DFT results

AlN (#186), ordered alloy with Y substituting for 1 of 4 Al atoms, wurtzite, charge-neutral Al₃YN₄ supercell, space group P3m1, Y occupying entire (0001) planes, uniaxial tension along [0001], other stress components relaxed
functional: DFT-r2SCAN
remark: the cell distorts with no load, and only one orientation of that was followed; a plane has slipped, so the cell is no longer wurtzite
longest Y-N distance (among the unstrained crystal's neighbours, at the highest stress): 2.17 Å